| Formula | Space group | Method | Energy separation between the two highest valence bands [eV] |
|---|---|---|---|
| BaCaLaBiO6 | P-1, #2 | r2SCAN | 0.01 |
| KCeAuS3 | Cmcm | r2SCAN+rVV10 | 0.03 |